First-principles data

Q: What does PBEsol give for Li2PbO3 (space group Cmc21)?
A: The S-wave velocity of the polycrystalline material is 1.934 km s⁻¹ and the ΘD (elastic) is 278.3 K.

Q: What does PET-OMat-S (machine-learned potential) give for PdSnTi₆ (space group No. 147)?
A: The S-wave velocity of the polycrystalline material is 2.918 km s⁻¹ and the ΘD (elastic) is 377.2 K.

Task: estimate the PBEsol result for CaH₆IrNa (space group No. 129).
Answer: S-wave velocity of the polycrystalline material 2.416 km s⁻¹ and ΘD (elastic) 364.9 K

Task: estimate the MACE-MPA-0 (machine-learned potential) result for WMo2CrC4 (space group Imm2) (Imm2 order with 67% unlike pairs).
Answer: S-wave velocity of the polycrystalline material 4.141 km s⁻¹ and ΘD (elastic) 641.3 K

Task: estimate the PBEsol result for BaLuMn₂O₆ (space group No. 123).
Answer: S-wave velocity of the polycrystalline material 3.578 km s⁻¹ and ΘD (elastic) 531.0 K

Task: estimate the PBEsol result for Al₄Cr (space group No. 87) (spins ferromagnetic).
Answer: S-wave velocity of the polycrystalline material 2.770 km s⁻¹ and ΘD (elastic) 384.3 K

Task: estimate the PBEsol result for Hf₂Mn₃Re (space group No. 166).
Answer: S-wave velocity of the polycrystalline material 2.496 km s⁻¹ and ΘD (elastic) 341.3 K

Task: estimate the LDA result for Na2HI (space group P4/mmm).
Answer: S-wave velocity of the polycrystalline material 2.048 km s⁻¹ and ΘD (elastic) 229.8 K